First-principles data

Compound & Space group & Case & Functional & Remark & Average transverse strain [%] \\
\hline
TiO$_2$ & P3$_1$21, trigonal & +1.5% uniaxial strain along [0001] & DFT (PBE) & - & -0.646 \\
ScGaN2 & P4/mmm & +0.8% uniaxial strain along [110] & DFT (PBE) & - & -0.219 \\
CrFeGa$_2$ & P4/mmm, tetragonal & +0.8% uniaxial strain along [110] & DFT (PBE) & - & -0.222 \\
Ag$_5$Pb$_2$O$_6$ & P-31m, trigonal & -2.4% uniaxial strain along [0001] & DFT (PBE) & - & 0.974 \\
AlN & - & -2% uniaxial strain along [0001] & DFT (PBE) & - & 0.420 \\
W2SSe3 & P3m1 & -0.5% uniaxial strain along [1-100] & PBE+D3(BJ) & - & 0.083 \\
Ba$_2$CuO$_2$Te & P4/mmm, tetragonal & +0.5% uniaxial strain along [001] & DFT (PBE) & - & -0.076 \\
Li$_4$NiHg$_2$Sn & R3m, rhombohedral & +1.6% uniaxial strain along [0001] & r2SCAN meta-GGA & - & -0.308 \\
Ge$_2$SbScTe$_5$ & P3m1, trigonal & +2% uniaxial strain along [1-100] & rev-vdW-DF2 & - & -0.529 \\
ordered GaTe$_{0.5}$Se$_{0.5}$ & R3m, rhombohedral & +0.75% uniaxial strain along [1-100] & PBE+D3(BJ) & - & -0.189 \\
Ti3V2N5 & R-3m & +2% uniaxial strain along [0001] & r2SCAN meta-GGA & - & -0.512 \\
w-BN & P63mc & -3% uniaxial strain along [0001] & DFT-LDA & - & 0.196 \\
TiCoSi & P-62m, hexagonal & +2% uniaxial strain along [1-100] & DFT (PBEsol) & - & -0.564 \\
InGaSe2 & R3m & +1.2% uniaxial strain along [11-20] & PBE+D3(BJ) & - & -0.313 \\
SbB$_7$N$_8$ & Cm, monoclinic & +0.75% uniaxial strain along [010] & PBE+D3(BJ) & doubtful: the k-mesh, or the interpolation on it, may be too coarse & -0.180 \\
NaPt$_3$Al & P6/mmm, hexagonal & -2% uniaxial strain along [0001] & DFT (PBE) & - & 0.551 \\